Simulation summary

SrSc2HfO6 in R3, no. 146 / r2SCAN (remark: doubtful) / electron effective mass m*: 1.93 m₀
In3P2Sb in I-4m2, no. 119 / r2SCAN / electron effective mass m*: 0.03 m₀
SnPb3STe2Se in Pm, no. 6 / PBEsol (remark: doubtful: the gap is so narrow that the bands may be inverted) / electron effective mass m*: 0.76 m₀
Zn2PbSeS3 in Cm, no. 8 / HSE06 / electron effective mass m*: 0.24 m₀
ordered Cd0.8Hg0.2S in I-4m2, no. 119 / LDA / electron effective mass m*: 0.09 m₀
LiTaO2 in P63/mmc, no. 194 / r2SCAN+D3(BJ) / electron effective mass m*: 1.62 m₀
BeMg2O3 in Imm2, no. 44 / HSE06 / electron effective mass m*: 0.39 m₀
YAgSe2 in P2/m, no. 10 / LDA / electron effective mass m*: 0.37 m₀
Na2SrSiO4 in I-42m, no. 121 / optB88-vdW / electron effective mass m*: 0.42 m₀
ordered Cd0.25Zn0.75Se0.75Te0.25 in R3m, no. 160 / v2-sregTM / electron effective mass m*: 0.12 m₀
RbIrS2 in R3m, no. 160 / r2SCAN / electron effective mass m*: 0.44 m₀
Y3GaAlSb5 in R3m / MS0 / electron effective mass m*: 0.05 m₀
ordered Ga0.4Al0.6N in R3m, no. 160 / r2SCAN / electron effective mass m*: 0.26 m₀
Ba2MgAs2 in Cmc21, no. 36 / AK13 / electron effective mass m*: 0.54 m₀
Ba3Mg2CdO6 in C2, no. 5 / WC / electron effective mass m*: 0.41 m₀
ordered CdS0.6Se0.2Te0.2 in Imm2, no. 44 / PBEsol / electron effective mass m*: 0.07 m₀
Au2MnGeS4 in I-4, no. 82 / r2SCAN+rVV10 / electron effective mass m*: 0.15 m₀
Ga2Al2P3Sb in Cm / LDA (remark: doubtful) / electron effective mass m*: 0.17 m₀
ordered Ga0.25Sc0.5Al0.25N in Pmmm, no. 47 / r2SCAN / electron effective mass m*: 0.28 m₀
HfPtSi in F-43m / PBEsol / electron effective mass m*: 1.05 m₀
Pb5CdS6 in C2/m, no. 12 / r2SCAN (remark: doubtful) / electron effective mass m*: 0.22 m₀
GaAl2As3 in C222, no. 21 / PBEsol (remark: doubtful) / electron effective mass m*: 0.11 m₀
BaMg2AsBi in P3m1, no. 156 / r2SCAN / electron effective mass m*: 0.37 m₀
ordered In0.4Al0.6As0.4Sb0.6 in R3m, no. 160 / TASK / electron effective mass m*: 0.09 m₀
SiC2O4 in C2/c / rVV10 (remark: doubtful) / electron effective mass m*: 3.08 m₀
ordered Li0.5Na0.5AlS2 in I-4, no. 82 / r2SCAN / electron effective mass m*: 0.52 m₀
Cd3HgZn2S6 in P3m1, no. 156 / optB88-vdW / electron effective mass m*: 0.09 m₀
RbScF2BrCl in I4/mmm, no. 139 / PBEsol (remark: doubtful) / electron effective mass m*: 1.64 m₀
ordered Zr0.5Ti0.5SeS2 in Pm, no. 6 / GFN1-xTB (tight binding) (remark: doubtful: it relaxed to a cell whose proportions differ from the given one's by over 8%) / electron effective mass m*: 0.17 m₀
FrTl2TaO4 in I-42m / mBJ / electron effective mass m*: 0.51 m₀
Fr2AgBiCl6 in Fm-3m / PBEsol / electron effective mass m*: 0.37 m₀
YNaSSe in Cmmm, no. 65 / PBEsol / electron effective mass m*: 0.42 m₀